Computed values

Within r²SCAN, tetragonal LiMnSnS<sub>4</sub> in P4<sub>1</sub>22 is found to have a net spin moment of 0.00 μB per atom.

Within GGA-PBE, orthorhombic Mn<sub>4</sub>O<sub>3</sub>S in I222 is found to have a net spin moment of 0.00 μB per atom.

cubic Rb<sub>2</sub>NaSbBr<sub>6</sub> in Fm-3m was studied in HSEsol, where its net spin moment equals 0.00 μB per atom.

Within GGA-PBE, monoclinic Cr<sub>2</sub>PSe<sub>3</sub>Cl<sub>3</sub> in Cc is found to have a net spin moment of 0.67 μB per atom.